With PET-OMat-S (machine-learned potential), we obtain for a Pt dopant on an Ir site (Pt_Ir) in IrCoGe4 in P4/mmm (1-in-4 replacement) a substitutional energy of -0.40 eV.
With r2SCAN+rVV10, we obtain for the neutral Li vacancy (V_Li) in Li2MnF5 in C2/c (32-atom cell, chemical potentials of the pure elements) an E_f of 4.51 eV.
Calculations on an In dopant on an Al site (In_Al) in LuAuAl in P31m (1-in-9 replacement) with r2SCAN yield a lattice parameter along the a axis of 7.181 Å, a unit-cell edge length c of 4.042 Å, a mean dopant-site bond length (CN = 12) of 3.079 Å and a relative variation of the volume per atom of 1.170 %.
With HSE06, we obtain for the (010) facet of ordered Cd0.8Zn0.2Se0.2Te0.8 in Cm (4.5 Å thick) an electron affinity χ of 3.15 eV.
Calculations on the (100) surface of Fe3PtNi3 in I4mm (3.8 Å film) with HSE06 yield a calculated band gap of 0.00 eV.
With HSE06, we obtain for the (11-20) surface of KZrTe2 in R3m (8.1 Å film) (remark: doubtful: it includes the strain energy of another functional's geometry) an E_surf of 0.30 J m-2.
Calculations on YNiGe2 in Cmcm with r2SCAN+rVV10 (remark: doubtful: it includes the strain energy of another functional's geometry) yield a formation energy per atom of -0.78 eV per atom.
Calculations on Lu substituting for Sc in ScCu6Si2 in P4/mmm (1 in 4) with HSE06 yield a DOS within ~0.4 eV of EF of 0.269 states/eV per atom.
Calculations on HfCoPt2 in P4/mmm with TM yield a formation energy per atom of -0.83 eV per atom.
With CHGNet 0.3.0 (machine-learned potential), we obtain for the (110) surface of SrFeO2Cl in C2/m (10.8 Å film) (remark: not the ground state) an E_surf of 0.54 J m-2.
Calculations on CaBe2Ge2-type YIr2Si2 with vdW-DF-cx yield a DOS within ~0.4 eV of EF of 0.474 states/eV per atom.
With LDA, we obtain for SrAu3 in R-3m (remark: doubtful: it includes the strain energy of another functional's geometry) a formation energy per atom of -0.48 eV per atom.
Calculations on RuCo3Ni3Zn in Fmm2 with r2SCAN yield a net spin moment of 1.00 μB/atom.
With HSE06, we obtain for the (100) facet of SrNiGe3 in I4mm (8.7 Å thick) (remark: doubtful: it includes the strain energy of another functional's geometry) an E_surf of 0.82 J m-2.
Calculations on Zn2Hg2SeTe2S in P1 with Hartree-Fock (remark: doubtful: it includes the strain energy of another functional's geometry) yield a formation energy referenced to the Cm phases of Zn4SeTe2S and Hg4SeTe2S of 5.100 meV atom⁻¹.
Calculations on Sr2Ca6Ir in Fm-3m with r2SCAN+SOC (remark: doubtful: it includes the strain energy of another functional's geometry) yield a formation energy per atom of -0.14 eV per atom.